* Nb2AlC MAX phase (P63/mmc), dilute Si solute: r2SCAN meta-GGA (remark: it replaces Al; with a chemical potential of -0.49 eV for the replaced atom) impurity solution energy relative to its pure element -0.32 eV
* Ti6O (P-31c), dilute Sn solute: r2SCAN meta-GGA (remark: it replaces Ti; with a chemical potential of -0.03 eV for the replaced atom) impurity solution energy relative to its pure element 0.16 eV
* rocksalt titanium nitride (Fm-3m), dilute F at the N position (FN): r2SCAN meta-GGA (remark: with a chemical potential of -2.92 eV for the replaced atom) impurity solution energy relative to its pure element -3.40 eV
* oP10-iron tetraboride, dilute Cu solute: r2SCAN meta-GGA (remark: it replaces B; with a chemical potential of 0.0 eV for the replaced atom) impurity solution energy relative to its pure element 1.65 eV
* Mo-Al compound Mo3Al8 (C2/m), dilute Si solute: r2SCAN meta-GGA (remark: it replaces Al; with a chemical potential of -0.44 eV for the replaced atom) impurity solution energy relative to its pure element -0.24 eV
* Sc5Si3 (scandium silicide) (P63/mcm), dilute P solute: r2SCAN meta-GGA (remark: it replaces Si; with a chemical potential of -2.16 eV for the replaced atom) impurity solution energy relative to its pure element -3.55 eV
* Mn-Ga compound MnGa4 (Im-3m), dilute Cr solute: r2SCAN meta-GGA (remark: it replaces Mn; with a chemical potential of -0.7 eV for the replaced atom) impurity solution energy relative to its pure element -0.50 eV
* Mo5Ge3 (molybdenum germanide) (I4/mcm), dilute Zr solute: r2SCAN meta-GGA (remark: it replaces Mo; with a chemical potential of -0.16 eV for the replaced atom) impurity solution energy relative to its pure element -1.43 eV
* rocksalt tantalum carbide (Fm-3m), dilute Ru solute: r2SCAN meta-GGA (remark: it replaces Ta; with a chemical potential of -1.38 eV for the replaced atom) impurity solution energy relative to its pure element 1.89 eV
* Ce-Pt-In compound Ce2PtIn8 (P4/mmm), dilute Cu solute: r2SCAN meta-GGA (remark: it replaces Pt; with a chemical potential of -2.02 eV for the replaced atom) impurity solution energy relative to its pure element -0.14 eV
* Cr3C (Pnma), dilute Si solute: r2SCAN meta-GGA (remark: it replaces Cr; with a chemical potential of 0.0 eV for the replaced atom) impurity solution energy relative to its pure element 0.19 eV
* CaRu2Ge2 (calcium ruthenium germanide) (I4/mmm), dilute P solute: r2SCAN meta-GGA (remark: it replaces Ge; with a chemical potential of -1.0 eV for the replaced atom) impurity solution energy relative to its pure element -2.40 eV
* WC-type NbN (P-6m2), dilute Zr solute on Nb's site: r2SCAN meta-GGA (remark: with a chemical potential of -1.63 eV for the replaced atom) impurity solution energy relative to its pure element -1.88 eV
* Mg2NiRh5B2 (P4/mbm), dilute Al solute: r2SCAN meta-GGA (remark: it replaces Ni; with a chemical potential of -0.33 eV for the replaced atom) impurity solution energy relative to its pure element -3.09 eV
* B2 RuAl (Pm-3m), dilute Si solute: r2SCAN meta-GGA (remark: it replaces Al; with a chemical potential of -1.42 eV for the replaced atom) impurity solution energy relative to its pure element -1.81 eV
* Ti3SiN2 (P63/mmc), dilute Cu solute: r2SCAN meta-GGA (remark: it replaces Si; with a chemical potential of -0.39 eV for the replaced atom) impurity solution energy relative to its pure element 0.08 eV